Calculations on the Li$_{Si}$ defect in c-Si with DD-RSH-CAM (remark: a charge may not be stable) yield a lowest stable charge of -2 e.

Calculations on one Ar atom in amorphous phase of Al$_2$O$_3$ (lowest-energy site in one cell, centered 2.51 Å from the nearest atom of the pristine glass, shortest contact Ar–O 2.69 Å) with PBE0-D3(BJ) on r2SCAN+rVV10 geometries (remark: not checked against measurements; a learned potential made the glass) yield a solution energy (from the free gas, negative if bound) of 0.71 eV.

Calculations on the reaction [CH3O]* + Ru(dmbd)(CO)3 → [CH3O]Ru(dmbd)(CO)2* + CO (Ru(dmbd)(CO)3 = tricarbonyl(2,3-dimethylbutadiene)ruthenium) at a full inhibitor layer of trimethoxy(propyl)silane (bound by Si(nPr)(OMe)3 → SiC5H13O2* + CH3O*; 1.7 per nm²) on TiN (100), bare (simulation cell cross-section 1.78 nm²) with optB88-vdW//r2SCAN+rVV10 (remark: not checked against measurements) yield a transition-state energy (relative to the separated reactants) of 1.72 eV, a reaction energy (from the separated reactants to the adsorbed products) of 0.94 eV and a reaction energy (from the separated reactants to the separated products) of 0.99 eV.

With vdW-DF2, we obtain for SiH$_4$ on an otherwise clean Co(0001) surface (coverage 1.19 per nm², reacted: split into SiH3 (on Co) and H (on Co), 1 Si-H bond opened) (remark: the same calculation in r2SCAN+rVV10 missed its lab check) a reactive adsorption energy from the gas (negative if exothermic) of -0.70 eV.

Calculations on the gas-phase dissociative electron attachment e⁻ + TiCl2(NEtMe) → TiCl2 + NEtMe⁻ with PBE0-D3(BJ)//ωB97X-D3(BJ) (remark: not checked against measurements) yield a thermochemical threshold energy at 0 K of 2.86 eV.

Calculations on polar o-phase HfO$_2$ with Zr replacing 25% of the cations plane by plane, in adjacent cation planes normal to its b axis (zero stress, Hf$_{24}$Zr$_8$O$_{64}$ supercell, homogeneous polarization switching via the tetragonal phase) with LDA (remark: the same calculation in r2SCAN+rVV10 missed its lab check; real films switch at far lower fields) yield an intrinsic coercive field from the path's steepest slope (forward) of 17.2 MV/cm and an intrinsic coercive field from the path's steepest slope (backward) of 17.1 MV/cm.

With DD-RSH-CAM, we obtain for the Ba$_{W}$ defect in 2H-WS$_2$ (remark: not converged with the cell's size) a zero phonon line (hole capture at charge -2) of 1.20 eV.

Calculations on an O atom (bonded to 2 In and 2 Zn; 3.22 Å from the defect) at interstitial H (charge -1; as a hydroxyl; nearest metals Zn at 2.5 Å, In at 2.6 Å, Zn at 2.6 Å, In at 3.0 Å and Zn at 3.0 Å) in reduced-density amorphous InGaZnO$_4$ (ρ = 4.75 g cm⁻³) with r2SCAN (remark: such values missed their lab check; a learned potential made the glass; it may ionize in a larger cell; metals trap two of the electrons, and in HSE06 such forms are almost never as stable as charge +1) yield a quadrupole coupling C_Q of ¹⁷O of 2.11 MHz and a field-gradient asymmetry η of 0.41.

Calculations on Si(CH3)(OC(CF3)(CHC(CF3)(O))) adsorbed on Cu(111) with rev-vdW-DF2 yield a longest C-C bond length within the adsorbate of 1.53 Å and a longest C-F bond length within the adsorbate of 1.37 Å.

With r2SCAN + SOC, we obtain for B3 Nb2 (No. 63) (relaxed using the r2SCAN functional, c the shortest axis and b the longest) a ballistic conductance per area (across the (001) plane) of 0.805 ×10¹⁵ S/m², a ballistic conductance per area (across the (100) plane) of 0.709 ×10¹⁵ S/m², a ballistic conductance per area (across the (010) plane) of 0.555 ×10¹⁵ S/m², a ballistic conductance per area (across the (110) plane) of 0.706 ×10¹⁵ S/m², a ballistic conductance per area (across the (101) plane) of 0.731 ×10¹⁵ S/m² and a ballistic conductance per area (across the (011) plane) of 0.803 ×10¹⁵ S/m².

With HSE06, we obtain for O vacancy with added Se near the amorphous Al$_2$O$_3$/amorphous InGaZnO$_4$ interface (distance from interface 1 into the amorphous Al$_2$O$_3$: 0.6 Å) (remark: one site in one model; a metastable level; includes a wider rearrangement of the stack; this method missed its lab check) a transition level above valence band of amorphous InGaZnO4 (+3/+2) of 1.15 eV, a transition level above valence band of amorphous InGaZnO4 (+2/+1) of 2.60 eV and a transition level above valence band of amorphous InGaZnO4 (+1/0) of 1.91 eV.

Calculations on the band of the umbrella of CH3 bonded to N (2 modes per cell) at the reacting site after the step O-H* + O-Hf(C5H5)(NMe2)2* → (O)2Hf(C5H5)(NMe2)* + HNMe2 (earlier: HfCp(NMe2)3 binds at O-H and loses NMe2 as HNMe2) on amorphous SiO$_2$ surface model (OH coverage = 4.1 nm⁻²) (supercell cross-section 1.5 nm²) with PBEsol (remark: not checked against measurements; one small patch, and a learned potential made the glass; the product may have lower forms) yield an infrared intensity (per cell, field normal to the surface) of 2.1 km/mol.

Calculations on an Al atom (bonded to 5 O at 1.82 to 2.06 Å; 2.3 Å from the defect's centre; 5.5 Å into the amorphous Al2O3 from the interface) at an O vacancy (charge +2; 4.2 Å into the amorphous Al2O3 from the interface) in a stack of amorphous Al2O3 on amorphous In3GaZn2O8 with r2SCAN ΔSCF on HSE06 geometries (remark: atoms' shifts narrowly missed their lab check; one small model of the interface; includes a wider rearrangement of the stack; the frozen core made Al's shifts 12% off in test molecules) yield a core-level Al 2p binding-energy shift (relative to the same atom without the defect) of 0.70 eV.

With r2SCAN, we obtain for MoSi2 (I4/mmm) (C11b structure, in compression along [001], other stresses relaxed) (remark: past the first instability in r2SCAN) a lowest phonon frequency (over a small supercell's wavevectors without the translations, negative if imaginary, at 18% compressive strain) of -3.39 THz, a lowest phonon frequency (over a small supercell's wavevectors without the translations, negative if imaginary, at 20% compressive strain) of -5.37 THz and a lowest phonon frequency (over a small supercell's wavevectors without the translations, negative if imaginary, at 30% compressive strain) of -13.70 THz.

Calculations on the reaction Ni(cyclo[C(CHCH3)CHCHCHCH])(EtCp)* → Ni(EtCp)* + cyclo[C(CHCH3)CHCHCHCH]* on Al/Ni-terminated NiAl(110) with RPBE//rev-vdW-DF2 (remark: no saddle, as the path falls straight to the products) yield an energy of the proposed path's top above the adsorbed reactant of 0.13 eV.

Calculations on Mg-site vanadium in periclase (MgO) with r2SCAN yield a Bader charge of the V atom (defect charge +3) of 2.37 e, a Bader charge of the V atom (defect charge +2) of 2.18 e, a Bader charge of the V atom (defect charge +1) of 1.87 e and a Bader charge of the V atom (defect charge 0) of 1.42 e.

With HSE06, we obtain for tetragonal Hf$_{0.5}$Zr$_{0.5}$O$_2$ (P42/nmc) whose O sites are 4.69% vacant, uncompensated (fully relaxed, single Hf$_{16}$Zr$_{16}$O$_{61}$ SQS) (remark: not checked against measurements) a mean optical permittivity of 5.20.

With one-shot HSE06 on r2SCAN+rVV10 orbitals and geometries, we obtain for a free-standing HfO$_2$ slab (parent phase: monoclinic P21/c, orientation: (010), cation layers: 6) (surface loading of 4 H$_2$O for every 26 Å² of each face) (remark: not checked against measurements; some molecules are loosely bound and turn easily; sensitive to the arrangement of H) a change in ionisation energy from the bare film (from the bulk band edge, mean of both faces) of -2.65 eV.

Calculations on K interstitial in a-TaN (largest interstitial voids as initial sites, relaxed, arithmetic mean over sites) with PBEsol on r2SCAN geometries (remark: the same calculation in r2SCAN missed its lab check; a learned potential made the glass; the glass settled further at some sites; other atoms move most in some hops; single hops understate the barrier to diffusion) yield a barrier of the easiest single hop of 2.78 eV and a solution energy at the easiest hop's saddle (against bulk K) of 4.79 eV.

Calculations on the reaction Si-CH3 + H2 → Si-H + CH4 of one molecule with one Si-CH3 bond in hydrogenated a-SiC containing 42 atom % H (Si$_{40}$C$_{44}$H$_{60}$ supercell) (at one 1.88 Å bond picked for a low transition state and for a low product, with the attacked Si bonded to 2 C and 2 Si, and the leaving C to 3 H and 1 Si at angles of 108°, 109° and 114° to the bond, in the product) with r2SCAN+rVV10 (remark: the glass is a bond-switching model) yield a distance from the attacked Si to the molecule's attacking H of 1.49 Å.

With PBEsol + Boltzmann transport with a constant mean free path, we obtain for BaMg4Ge3 (P4/mmm) (r2SCAN structure) (remark: the same calculation in r2SCAN missed its lab check; the mean Hall coefficient's sign depends on the scattering that is assumed) an ordinary weak-field Hall coefficient at 295 K (negative if electron-like) (field along a) of 36.3 ×10⁻¹⁰ m³/C, an ordinary weak-field Hall coefficient at 295 K (negative if electron-like) (field along c) of 2.56 ×10⁻¹⁰ m³/C and an ordinary weak-field Hall coefficient at 295 K (negative if electron-like) (averaged over directions) of 25.1 ×10⁻¹⁰ m³/C.

Calculations on the first intermediate in the aqueous oxidation of the Ge-S bond of GeH2(OH)-SGeH3 (a cluster model of GeS2) by H2O2 (3 further explicit waters, etchant at 1 mol/L, multistep oxidation; at this point: with the bond whole after the oxidant has split) with B3LYP-D4/C-PCM yield a Ge-S distance (bond to the leaving group) of 2.419 Å.

With scalar-relativistic r2SCAN, we obtain for the N–I pair (neutral atoms, isolated) (lowest electronic state found, unrestricted calculation) an expectation value of S² (0.5 Å apart) of 2.00, an expectation value of S² (0.6 Å apart) of 0.00, an expectation value of S² (0.7 Å apart) of 0.00, an expectation value of S² (0.8 Å apart) of 0.00, an expectation value of S² (0.9 Å apart) of 2.01 and an expectation value of S² (1 Å apart) of 2.01.

Calculations on SiHCl$_3$ on an otherwise clean W(110) surface (0.88 intact molecules per nm²) with rev-vdW-DF2 (remark: the same calculation in r2SCAN+rVV10 missed its lab check; at best metastable, as a reacted form is lower in r2SCAN+rVV10) yield an adsorption energy (negative if bound) of -0.56 eV.